Simulation summary

formula & space group & system & theory & strain normal to the (0001) plane [%] \\
\hline
InGaAlSb3 & P3m1 & -1.2% biaxial strain in the (0001) plane & DFT-PBEsol & 0.676 \\
SnVTi$_{2}$Se$_{8}$ & P$\bar{3}$m1, #164 & biaxially strained by -2.4% in the (0001) plane & PBE+D3(BJ) & 1.658 \\
ZrCe$_{2}$O$_{6}$ & P$\bar{3}$m1, #164 & biaxially strained by -0.8% in the (0001) plane & DFT-PBE & 0.939 \\
TaInK$_{4}$Cl$_{12}$ & R$\bar{3}$m, #166 & biaxially strained by +1.5% in the (0001) plane & DFT-PBEsol & -1.004 \\
ordered W$_{0.5}$Mo$_{0.5}$Te$_{2}$ & P$\bar{6}$m2, #187 & biaxially strained by -3% in the (0001) plane & rev-vdW-DF2 & 1.566 \\
HfZrCN & P-6m2 & -2% biaxial strain in the (0001) plane & DFT-PBE & 0.796 \\
ordered Zr$_{0.5}$Ti$_{0.5}$SSe & P3m1, #156 & biaxially strained by -3% in the (0001) plane & PBE+D3(BJ) & 1.594 \\
Bi$_{2}$Au$_{4}$Ba & R$\bar{3}$m, #166 & biaxially strained by -2% in the (0001) plane & DFT-PBE & 3.025 \\
Li2Fe3TeO8 & P63mc & +4.5% biaxial strain in the (0001) plane & DFT-PBE & -3.048 \\
InGa2AlO6 & R3 & +3% biaxial strain in the (0001) plane & DFT-PBE & -1.986 \\
ordered Sn$_{0.5}$Ge$_{0.5}$ & R3m, #160 & biaxially strained by +2% in the (0001) plane & DFT-PBEsol & -1.145 \\
Al$_{3}$TiO$_{6}$ & R3, #146 & biaxially strained by +0.75% in the (0001) plane & DFT-PBEsol & -0.524 \\